DFT results

| Formula | Space group | Case | Functional | Remark | Surface energy γ relative to the bulk crystal and gas-phase H2 [J/m2] |
|---|---|---|---|---|---|
| hexagonal-diamond Ge | P63/mmc | (10-10) surface, 10.4 Å film, hydrogen-capped | PET-MAD-S 1.6 (machine-learned potential) | - | 0.380 |
| zinc blende SiGe | - | (110) face, 5.9 Å film with H-terminated surfaces | revTPSS | doubtful: it includes the strain energy of another functional's geometry | 0.242 |
| 2H-SiC | P63mc | (10-10) surface, 13.3 Å film, hydrogen-capped | RPBE | doubtful: it includes the strain energy of another functional's geometry | -0.027 |